Simulation summary

Task: estimate the DFT (r2SCAN) result for an O atom (bonded to 1 In, 1 Ga and 2 Zn; 3.19 Å from the defect) at an O vacancy holding one H (charge -1; as H on metal; the missing O was bonded to 2 In and 1 Zn; nearest metals In at 2.0 Å, In at 2.1 Å, Zn at 2.4 Å, Ga at 2.8 Å and Ga at 2.9 Å) in amorphous-phase InGaZnO₄ (remark: not checked against measurements; a learned potential made the glass; metals trap two of the electrons, and in HSE06 such forms are almost never as stable as charge +1; without the cell's charged background, about 0.2 eV higher per unit of positive charge; with the core hole its sign may differ).
Answer: O 1s XPS binding energy shift (initial-state approximation) referenced to the mean of all O sites in the defect-free film 0.22 eV and initial-state oxygen 1s core-electron binding energy minus that of the same atom without the defect 0.24 eV